Calculated properties

an isolated pair of neutral Ca and Cs atoms, lowest electronic state found, classical scattering by the repulsive part of the potential, Ca striking Cs at rest, by laboratory energy / scalar-relativistic r2SCAN (remark: not checked against measurements) / nuclear contribution to the stopping cross section at 130 eV: 243 eV Å² / nuclear contribution to the stopping cross section at 390 eV: 421 eV Å² / nuclear contribution to the stopping cross section at 1302 eV: 688 eV Å² / nuclear contribution to the stopping cross section at 3905 eV: 1030 eV Å²
Al2Cu [No. 140], substitutional Zr impurity at the Al site / PBEsol on r2SCAN geometries (remark: not checked against measurements) / defect formation energy of dissolved Zr, chemical potentials fixed by bulk Zr and bulk Al: -0.54 eV
HfO2/SiO2 on Si(001) (model 2), Si atom (bonded to 4 Si at 2.35 to 2.38 Å; 1.7 Å into the Si from the Si/SiO2 interface at the channel's lower face) in a stack / HSE06 ΔSCF (remark: atoms' shifts narrowly missed their lab check; one small model of the interface; the frozen core made Si's shifts 12% too large in test molecules) / Si 2p binding energy shift relative to the average inside the Si layer: -0.15 eV
gaseous TiF4(py), name: tetrafluoro(pyridine)titanium / ωB97M-V//ωB97X-D3(BJ) (remark: not checked against measurements) / VIE: 10.49 eV / adiabatic ionization energy (cation is a weakly bound complex of fragments): 9.78 eV / VEA: 0.46 eV / adiabatic electron affinity (anion is a weakly bound complex of fragments): 1.31 eV / vertical detachment energy of the anion (weakly bound fragments): 3.17 eV
a-HfO2 with a surface OH coverage of 6.7 per nm², reaction Hf(NEtMe)4 → HfC12H32N4(H)* (in which the surface's O-H bond parts, with what it took from the surface in brackets; Hf(NEtMe)4 = tetrakis(ethylmethylamido)hafnium) at a full inhibitor layer of (dimethylamino)trimethylsilane (bound by SiMe3(NMe2) + H* → SiC3H9* + C2H7N; 2.5 per nm²), less one molecule per cell,, surface cell area 1.19 nm², p = 10 Pa / transition-state theory on r2SCAN+rVV10 (remark: not checked against measurements; crowded by its periodic images; one patch of a glass that a learned potential made; with estimated vibrations) / log10 of the first-order pre-exponential factor for reaction of the adsorbed species in s⁻¹ at 250 °C: 9.4 / log10 k_fwd (k_fwd in s⁻¹, adsorbed reactant) at 250 °C: 3.0
bare Ru(0001), ordered monolayer of the sulfonic acid C8H18O3S (R-SO3H → RSO3* + ½ H2, R = octyl), 4.54 molecules per nm², 2 per cell / rev-vdW-DF2 (remark: this kind of calculation missed its lab check; such changes were mostly too negative) / work-function modification Δϕ due to the coating: -3.04 eV
amorphous InGaZnO4 (cooled at 3 K/ps), In atom (neighbours O at 2.07, 2.09, 2.12 and 2.26 Å; nearest metal Ga at 2.81 Å; 2.02 Å from the defect) at an O vacancy holding one H (charge 0; as H on metal; the missing O was bonded to 2 In, 1 Ga and 1 Zn; nearest metals Zn at 1.9 Å, Ga at 1.9 Å, In at 2.0 Å, In at 2.4 Å and Zn at 3.2 Å) / DFT-r2SCAN (remark: a learned potential made the glass; it may ionize in a larger cell; this form is never the stable one in HSE06) / Ns↑ − Ns↓ in the atom's PAW sphere: 0.049 electrons / on-site p spin magnetisation within the PAW radius: 0.051 electrons / d component of the site-projected spin magnetisation (PAW sphere): 0.015 electrons
monoclinic HfO2 of space group P21/c doped with Y (6.25% of cation sites) and Si (3.12% of cation sites), compensated by vacancies on 1.56% of O sites, fully relaxed, single Hf29Y2SiO63 SQS / DFT (LDA) (remark: not checked against measurements) / energy relative to the polar orthorhombic Pca2_1 phase: -35.0 meV per formula unit
Ni2LiSi [No. 225] / RPBE (remark: not checked against measurements) / Sharvin conductance per unit area through the (001) plane: 1.11 ×10¹⁵ S/m² / Sharvin conductance per unit area through the (110) plane: 1.15 ×10¹⁵ S/m² / Sharvin conductance per unit area through the (111) plane: 1.18 ×10¹⁵ S/m² / direction-averaged specific Sharvin conductance: 1.15 ×10¹⁵ S/m²
hexacoordinate site on the (01-12) face of GaF3, reaction Ga* + 3 F* + 2 HCl(g) → Ga vacancy + GaFCl2(g) + 2 HF(g) at a top Ga atom (originally bonded to 6 F), 2.01 nm² slab cell / ωB97M-V//r2SCAN+rVV10 (remark: r2SCAN+rVV10 missed its lab check on which materials etch) / overall reaction energy per atom removed: 3.57 eV
CHCCC* → CHC* + C2* on Mo(321) / rev-vdW-DF2 (remark: this method missed its lab check) / activation energy from the adsorbed reactant: 0.38 eV
gas-phase ion-pair formation e⁻ + GeH3(iBu) → GeH3⁻ + iBu⁺ (rearranged) + e⁻ / CCSD(T)//ωB97X-D3(BJ) (remark: not checked against measurements) / minimum energy thermochemically required for the reaction at 0 K: 8.22 eV
isolated Mn⁰–Hf⁰ atom pair, most stable electronic state found / scalar-relativistic r2SCAN / HOMO level at 0.7 Å separation: -2.34 eV / HOMO level at 0.8 Å separation: -2.79 eV / HOMO level at 0.9 Å separation: -2.93 eV / HOMO level at 1 Å separation: -2.98 eV / HOMO level at 1.1 Å separation: -3.02 eV / HOMO level at 1.2 Å separation: -3.12 eV
third intermediate in the aqueous cleavage of the Ge-O bond of Ge(OH)3-OGe(OH)3 (a cluster model of GeO2) by water, 3 further explicit waters, in pure water, associative path; at this point: adduct / ωB97M-V/SMD//B3LYP-D4 / Wiberg bond order (WBO) of the germanium–oxygen bond to the leaving group: 0.33 / IAO atomic charge at the Ge centre: 1.74 e / IAO partial charge of the leaving oxygen atom: -0.80 e
MoO2 surface species on tetragonal MoSi2(110) with Mo and Si in the outermost layer / RPBE//rev-vdW-DF2 (remark: the same calculation in rev-vdW-DF2 missed its lab check on binding energies) / harmonic-oscillator adsorption free energy at 10 Pa, 200 °C: -2.80 eV / harmonic-oscillator adsorption free energy at 10 Pa, 300 °C: -2.52 eV / harmonic-oscillator adsorption free energy at 10 Pa, 400 °C: -2.24 eV
polar o-ZrO2 with 3.12% of the cations replaced by Sr and 1.56% of the O sites left vacant as compensation, (001) layer, +2% biaxial strain, one quasi-random Zr31SrO63 structure, lowest polarization-inversion path found with no constraint on the path, 32 formula units / DFT-r2SCAN (remark: not checked against measurements; the path passes a structure below both polar states; its saddle is one of uniform reversal) / barrier height for polarization switching: 14.0 meV per formula unit